First-principles data

When Ti$_{3}$W$_{6}$Al$_{2}$Ta (No. 44) is calculated with MACE-MPA-0 (machine-learned potential), the aggregate shear-wave velocity V$_{S}$ is 2.466 km/s and the elastic Debye temperature θ$_{D}$ is 326.4 K.
When ScRbGeBr$_{5}$Cl (No. 1) is calculated with DFT (PBEsol), the aggregate shear-wave velocity V$_{S}$ is 1.203 km/s and the elastic Debye temperature θ$_{D}$ is 123.2 K.
When Al$_{5}$NP$_{4}$ (No. 160) is calculated with DFT (PBEsol), the aggregate shear-wave velocity V$_{S}$ is 4.125 km/s and the elastic Debye temperature θ$_{D}$ is 520.8 K.
We ran DFT (PBEsol) on InAl4P5 (R3m) and found that its aggregate shear-wave velocity V$_{S}$ is 3.795 km/s and its elastic Debye temperature θ$_{D}$ is 453.6 K.
We ran DFT (PBEsol) on Ga$_{6}$InN$_{7}$ (No. 160) and found that its aggregate shear-wave velocity V$_{S}$ is 3.843 km/s and its elastic Debye temperature θ$_{D}$ is 557.6 K.
When Ag2In2Se3S (C2) is calculated with PET-OMat-S (machine-learned potential), the aggregate shear-wave velocity V$_{S}$ is 1.672 km/s and the elastic Debye temperature θ$_{D}$ is 184.5 K.
When Au$_{2}$AgPt$_{3}$Ca$_{3}$Sr$_{3}$ (No. 5) is calculated with SevenNet-0 (machine-learned potential), the aggregate shear-wave velocity V$_{S}$ is 1.525 km/s and the elastic Debye temperature θ$_{D}$ is 170.8 K.
We ran DFT (PBEsol) on TaAg$_{3}$Se$_{2}$Te$_{2}$ (No. 35) and found that its aggregate shear-wave velocity V$_{S}$ is 1.363 km/s and its elastic Debye temperature θ$_{D}$ is 146.0 K.
We ran DFT (PBEsol) on VPdGa (P-62m) and found that its aggregate shear-wave velocity V$_{S}$ is 2.560 km/s and its elastic Debye temperature θ$_{D}$ is 356.0 K.
We ran MACE-MPA-0 (machine-learned potential) on Sn$_{2}$Cu$_{2}$NiCo$_{3}$ (No. 69) and found that its aggregate shear-wave velocity V$_{S}$ is 2.558 km/s and its elastic Debye temperature θ$_{D}$ is 361.0 K.
When ScLu$_{3}$S$_{4}$F$_{4}$ (No. 107) is calculated with SevenNet-0+D3(BJ) (machine-learned potential), the aggregate shear-wave velocity V$_{S}$ is 2.571 km/s and the elastic Debye temperature θ$_{D}$ is 349.8 K.
When CuRhLaCa (No. 38) is calculated with DFT (r2SCAN), the aggregate shear-wave velocity V$_{S}$ is 1.973 km/s and the elastic Debye temperature θ$_{D}$ is 229.6 K.
When LiCo$_{5}$ (No. 123) is calculated with DFT (PBEsol), the aggregate shear-wave velocity V$_{S}$ is 3.077 km/s and the elastic Debye temperature θ$_{D}$ is 460.9 K.
When Sc$_{2}$PS (No. 123) is calculated with DFT (r2SCAN), the aggregate shear-wave velocity V$_{S}$ is 4.627 km/s and the elastic Debye temperature θ$_{D}$ is 578.1 K.
When ordered ReSTe$_{0.5}$Se$_{0.5}$ (No. 44) is calculated with MACE-MPA-0 (machine-learned potential), the aggregate shear-wave velocity V$_{S}$ is 2.196 km/s and the elastic Debye temperature θ$_{D}$ is 265.9 K.
We ran DFT (r2SCAN) on Ga$_{3}$P$_{2}$Sb (No. 44) and found that its aggregate shear-wave velocity V$_{S}$ is 3.188 km/s and its elastic Debye temperature θ$_{D}$ is 370.7 K.